Computed values

With vdW-DF-cx, we obtain for Se substituting for O (site 4 of 4) in SnAl4O7 (Pmn21) (1 in 28) (remark: doubtful: it includes the strain energy of another functional's geometry) an energy of substitution of 5.17 eV.

Calculations on a Cd atom occupying a W lattice site in α-WP₂ (1 out of 12) with HSE (remark: doubtful: it includes the strain energy of another functional's geometry) yield an energy of substitution of 3.81 eV.

Calculations on a P atom occupying a Cu lattice site in chalcopyrite AlCuS₂ (1 out of 8) with GGA-PBEsol yield an energy of substitution of 3.00 eV.

Calculations on an Ag atom occupying a Cu lattice site in BiCuAu₅ (#123) (1 out of 4) with r²SCAN yield an energy of substitution of -0.09 eV.

Calculations on a Sn atom occupying a Co lattice site in CoPtO₂ delafossite (1 out of 7) with HSE (remark: doubtful: it includes the strain energy of another functional's geometry) yield an energy of substitution of 1.87 eV.

Calculations on a Zn atom occupying a Mn lattice site in L21 SnCo₂Mn (1 out of 8) with GGA-PBEsol yield an energy of substitution of 0.33 eV.

Calculations on P on a lattice site (site 1 of 2) in C (#166) (1 out of 64) with HSE (remark: doubtful: it includes the strain energy of another functional's geometry) yield an energy of substitution of 3.26 eV.

Calculations on a Ti atom occupying a Ge lattice site (site 1 of 2) in GeS₂ (#43) (1 out of 12) with HSE (remark: doubtful: it includes the strain energy of another functional's geometry) yield an energy of substitution of -2.00 eV.